| Formula | Method | Specific resistance [fΩ m²] |
|---|---|---|
| Ru (10-11) GB + O interstitial (site #1) | r2SCAN (CP2K, on a learned potential's structure) | 0.8332 |
| a (11-24) grain boundary in Ru, second form | r2SCAN (our DFT code, on a learned potential's structure) | 0.6449 |
| Σ = 5 (310) boundary in copper containing carbon in interstitial void 1 | LDA (SIESTA, unrelaxed, minimal basis) | 0.621 |
| Mo Σ3(110) twist GB + S_Mo (loose site) + S_Mo (tight site) | LDA (SIESTA, on a learned potential's structure, single-ζ) | 0.8722 |